Compound & Case & Functional & Remark & Result \\
\hline
OH-terminated α-cristobalite SiO$_2$(101), 4.9 single SiOH/nm² & reaction O-H* + O-Hf(NEtMe)3* → (O)2Hf(NEtMe)2* + HNEtMe (later ligand exchange; following O-H* + Hf(NEtMe)4 → O-Hf(NEtMe)3* + HNEtMe; the grafted Hf is bonded to one O and one OH of the surface), 1.63 nm² cell & HSE06-D3(BJ)//r2SCAN+rVV10 & r2SCAN+rVV10 missed its lab check on barriers & activation energy from an intermediate 0.03 eV; reverse activation energy from the adsorbed products 0.39 eV; energetic span of the reaction path, desorption included (largest rise from any state to a later one) 0.21 eV \\
hydroxylated monoclinic HfO2(-111), with 2.3 terminal OH and 2.3 bridging OH per nm² & reaction O-H* + Si(OEt)4 → O-Si(OEt)3* + EtOH (first ligand exchange), 1.31 nm² cell & ωB97M-V//r2SCAN+rVV10 & r2SCAN+rVV10 missed its lab check on barriers & activation barrier relative to the adsorbed state 0.69 eV; transition state energy with respect to the isolated reactants -2.04 eV; reverse activation energy from the adsorbed products 0.56 eV; energetic span of the reaction path, desorption included (largest rise from any state to a later one) 0.97 eV \\